DFT results

- BaCu2As2 in P4/mmm: r²SCAN optical dielectric constant (real part, 633 nm) 3.8, ε″(633 nm) 6.7
- Sr<sub>3</sub>Ca<sub>12</sub>Al in P4/mmm, tetragonal: r²SCAN spectral position of the reflectivity minimum 410 nm, R at the reflectance dip 46 %
- MoFeNi6 in P4/mmm: r²SCAN imaginary part of the dielectric constant due to interband transitions at 0.5 eV 75, imaginary part of the dielectric constant due to interband transitions at 0.75 eV 59, imaginary part of the dielectric constant due to interband transitions at 1 eV 43, imaginary part of the dielectric constant due to interband transitions at 1.25 eV 61, imaginary part of the dielectric constant due to interband transitions at 1.5 eV 56, imaginary part of the dielectric constant due to interband transitions at 2 eV 41
- MgIr<sub>4</sub>Zn<sub>2</sub>Ga in P4/mmm, tetragonal: r²SCAN formation enthalpy -0.34 eV per atom
- C<sub>8</sub>H<sub>11</sub>FN<sub>6</sub>O<sub>7</sub> in Cc, monoclinic: r2SCAN+rVV10 mean atomic volume 8.9 A^3/atom
- BaZr<sub>4</sub>N<sub>6</sub> in Cmcm, orthorhombic: r²SCAN m<sub>e</sub>*[100] 0.42 m₀, electron mass parallel to the c-axis 1.9 m₀, electron effective mass along b 2.2 m₀
- SrAg<sub>2</sub>S<sub>2</sub> in P-3m1, trigonal: GW (G0W0@r2SCAN) calculated E<sub>g</sub> 1.94 eV
- Na<sub>2</sub>SrUBr<sub>8</sub> in P2/m, monoclinic: r2SCAN+U mean atomic volume 35.1 A^3/atom
- C<sub>2</sub>H<sub>6</sub>O<sub>6</sub>S<sub>2</sub>Zn in Cc, monoclinic: r2SCAN + spin-orbit coupling magnitude of the valence-band spin splitting 1 meV, conduction-electron spin splitting 0.00 meV
- UOS in P2<sub>1</sub>3, cubic: r2SCAN shifted to the HSE06 gap α<sub>dir</sub>(589 nm) 0.00 per μm, ideal solar conversion efficiency of a 0.5 micron thick PV cell without phonon-assisted absorption 15.3 %
- Sr<sub>2</sub>RhH<sub>5</sub> in I4mm, tetragonal: HSE calculated E<sub>g</sub>^dir 1.29 eV, calculated band gap with SOC 1.12 eV
- Rb2PtS2 in Cmc21: HSE calculated E<sub>g</sub>^dir 2.89 eV, calculated band gap with SOC 2.40 eV, calculated lowest direct energy gap with spin–orbit effects 2.84 eV